We ran DFT (LDA) on Ga<sub>3</sub>Al<sub>4</sub>P<sub>7</sub> (space group #160) (R3m ordering, 14% unlike pairs) (remark: doubtful: it includes the strain energy of another functional's geometry) and found that its energy relative to the R3m ordering with 43% unlike pairs is -1.846 meV atom⁻¹.